Calculated properties

Within GGA-PBEsol, Sn₃Zn₃Se₅Te (space group P3m1) is found to have a reflectance at 589 nm of 28.32 %, a refractive index at 589 nm of 2.988, an imaginary refractive index (589 nm) of 0.877, a refractive index at 193 nm of 1.326 and an imaginary refractive index (193 nm) of 1.981. PtTl₂F₆ (space group P3̄m1) (+1.5% axial strain in the [11̄00] direction) was studied in r²SCAN, where its reflectance at 589 nm equals 12.33 %, its refractive index at 589 nm equals 2.082, its imaginary refractive index (589 nm) equals 0.000, its refractive index at 193 nm equals 2.355 and its imaginary refractive index (193 nm) equals 0.906.